DFT results

ε-Ti₂N (space group P4₂/mnm)
functional: HSE06
density of states N(E) averaged over approximately EF ± 0.2 eV: 0.315 states/eV per atom

BaCa₄Cd (space group P4/mmm), +3% biaxial strain in the (001) plane, other dimensions held
functional: HSE06
density of states N(E) averaged over approximately EF ± 0.2 eV: 0.948 states/eV per atom
strain energy per atom: 8.353 meV/atom
⟨σ∥⟩ (tension positive): 0.969 GPa

CsCl-type RhIn
functional: WC
density of states N(E) averaged over approximately EF ± 0.2 eV: 0.630 states/eV per atom
mean carrier speed at the Fermi energy: 3.939 10⁵ m/s

rocksalt NbC, +5.4% shear strain between [110] and [001]
functional: LDA (VWN)
density of states N(E) averaged over approximately EF ± 0.2 eV: 0.373 states/eV per atom
mean carrier speed at the Fermi energy: 7.821 10⁵ m/s